First-principles data

LDA predicts that the (11-20) surface of AlB3P2As2 (R3m) (3.4 Å film) has a CBM depth below vacuum of 4.43 eV. HSE06 gives the (0001) t-Te surface (6.0 Å film) a CBM depth below vacuum of 5.20 eV. Experiment gives Te (hexagonal, P3121) an electron affinity of 4.44 eV. PBE predicts that the (110) YScInN<sub>3</sub> surface (I4mm, no. 107) (7.0 Å film) has a CBM depth below vacuum of 2.80 eV. LDA predicts that a nanosheet of β-ZrNCl (2 layers) has a CBM depth below vacuum of 5.04 eV. PBE+rVV10L gives the (010) Ta<sub>2</sub>O<sub>5</sub> surface (Cmmm, no. 65) (19.7 Å film) a CBM depth below vacuum of 4.67 eV. Experimentally, Ta2O5 (phase not stated) has an electron affinity of 3.3 eV. r2SCAN+D4 gives the (10-10) 2H-SiC surface (P6<sub>3</sub>mc, no. 186) (8.0 Å film, hydrogen-capped) a CBM depth below vacuum of 1.78 eV. optB88-vdW gives a nanosheet of InGaSSe (P3m1, no. 156) (2 layers) (remark: doubtful) a CBM depth below vacuum of 4.72 eV. HSE06 predicts that the (11-20) TlGaPAs surface (R3m, no. 160) (6.2 Å film) has a CBM depth below vacuum of 4.40 eV. PBE gives the (110) xenotime-type LuPO<sub>4</sub> surface (9.6 Å film) a CBM depth below vacuum of 2.81 eV. RPBE+D3 gives a sheet of BiTeCl (P63mc) (1 layer) (remark: doubtful) a CBM depth below vacuum of 4.88 eV. PBE predicts that the (11-20) surface of InGaBi2 (P3m1) (7.0 Å film) has a CBM depth below vacuum of 4.09 eV. PBE0@PBE gives the (100) anatase HfO<sub>2</sub> surface (6.0 Å film) a CBM depth below vacuum of 1.46 eV. Experiment gives HfO2 (phase not stated) an electron affinity of 2.5 eV. LDA gives a (001) slab of stishovite (SiO<sub>2</sub>) (6.7 Å film) a CBM depth below vacuum of 4.70 eV. In the lab, SiO2 (phase not stated) shows an electron affinity of 0.9 eV. vdW-DF-C09 predicts that a nanosheet of Hf<sub>2</sub>ZrSe<sub>6</sub> (C2/m, no. 12) (2 layers) has a CBM depth below vacuum of 5.19 eV. SCAN predicts that the (010) GaAl<sub>3</sub>PAs<sub>3</sub> surface (Cm, no. 8) (6.0 Å film) has a CBM depth below vacuum of 5.03 eV. PBE+D3(BJ) gives a nanosheet of BiSbTe<sub>3</sub> (R3m, no. 160) (3 layers) (remark: doubtful) a CBM depth below vacuum of 4.43 eV.